yttrium ruthenium cobalt silicide (Y<sub>2</sub>Ru<sub>3</sub>CoSi<sub>4</sub>) in P-4m2, neutral Ru vacancy defect (site 2 of 3), simulation box of 30 atoms by HSE06 => mean density of states in a window of roughly ±0.4 eV centred on E<sub>F</sub> 0.350 states/eV per atom
yttrium sulfide (Y<sub>5</sub>S<sub>7</sub>) in C2/m, neutral S interstitial, simulation box of 36 atoms by PBEsol => mean density of states in a window of roughly ±0.4 eV centred on E<sub>F</sub> 0.091 states/eV per atom
barium palladium zinc germanide (Ba<sub>2</sub>PdZn<sub>4</sub>Ge<sub>3</sub>) in C222 by TM => mean density of states in a window of roughly ±0.4 eV centred on E<sub>F</sub> 0.282 states/eV per atom
intermetallic Sr<sub>2</sub>AgGa in P2<sub>1</sub>/m by SG4 => mean density of states in a window of roughly ±0.4 eV centred on E<sub>F</sub> 0.732 states/eV per atom